| compound | symmetry | system | method | E$_{surf}$ [J m⁻²] |
|---|---|---|---|---|
| Zn$_3$Ta | P6$_3$/mmc | (0001) surface plane, film thickness 11.1 Å | DFT (r2SCAN) | 1.93 |